r²SCAN gives a (100)-oriented surface of Li₂BiSbO₆ (P222₁, #17) (alt. termination) (remark: may be polar) an E_surf of 1.6 J m-2.
r²SCAN predicts that the (100) surface of Mg8Zn3GaSe12 (P1) (remark: may be polar) has an E_surf of 0.5 J m-2.
r²SCAN predicts that a (001)-oriented surface of LiLaPd₆B (P4/nmm, #129) has an E_surf of 1.5 J m-2.
r2SCAN+rVV10 gives the (001) surface of NbMo2Au2 (I4/mmm) an E_surf of 1.8 J m-2.
r²SCAN gives the (100) surface of Be2GaSi2N5 (Cc) (remark: may be polar) an E_surf of 2.7 J m-2.
r2SCAN+rVV10 predicts that the (10-10) surface of Al13AsP10S3 (P3) (remark: may be polar) has an E_surf of 1.1 J m-2.
r²SCAN gives a (0001)-oriented surface of CaTiO₃ (R3̄, #148) an E_surf of 1.0 J m-2.
r²SCAN gives a (113)-oriented surface of Ti₂MnRu₃Si₂ (P4̄m2, #115) an E_surf of 2.4 J m-2.
r²SCAN predicts that the (211) surface of SrLaAlTiO6 (Pmmm) has an E_surf of 1.5 J m-2.
r²SCAN gives a (303̄1)-oriented surface of ThNi₅ (P6/mmm, #191) an E_surf of 2.1 J m-2.
r²SCAN gives a (211)-oriented surface of Sc₃ZrN (Pm3̄m, #221) an E_surf of 1.5 J m-2.
r²SCAN gives the (11-21) surface of Li2AgSc3S6 (P31m) an E_surf of 0.5 J m-2.
r²SCAN predicts that a (101̄3)-oriented surface of LaZr₂N₃ (P3̄m1, #164) has an E_surf of 1.4 J m-2.
r2SCAN+rVV10 gives a (001)-oriented surface of Be₂GeTe₄ (P4̄2c, #112) an E_surf of 0.6 J m-2.
r2SCAN+rVV10 predicts that the (001) surface of V5Te6 (C2/m) has an E_surf of 0.4 J m-2.
r²SCAN predicts that a (101̄4)-oriented surface of Ca₃Sn₂Te₄ (R3̄m, #166) has an E_surf of 0.5 J m-2.
r²SCAN gives the (211) surface of TbCu4Ag (F-43m) an E_surf of 1.6 J m-2.
r²SCAN gives the (11-23) surface of Co2Ga2GeAs (R3m) (no spin) an E_surf of 1.1 J m-2.
r2SCAN+rVV10 predicts that a (001)-oriented surface of Rb₄AsBr₃ (P2₁, #4) has an E_surf of 0.1 J m-2.
r²SCAN predicts that a (101)-oriented surface of SrZnO₂ (I4̄2d, #122) (remark: perhaps lowered by a distortion) has an E_surf of 0.9 J m-2.
r2SCAN+rVV10 gives a (112)-oriented surface of Cu₂SnTe₃ (Imm2, #44) an E_surf of 0.5 J m-2.
r2SCAN+rVV10 gives a (111̄)-oriented surface of Co₂ZnGa₄Ge (P2, #3) (without spin polarization) an E_surf of 1.3 J m-2.
r²SCAN gives a (101̄)-oriented surface of Ca₂AgTaO₆ (P2₁/m, #11) an E_surf of 1.1 J m-2.
r²SCAN predicts that a (001)-oriented surface of ZrNbSi (I4/mmm, #139) has an E_surf of 1.9 J m-2.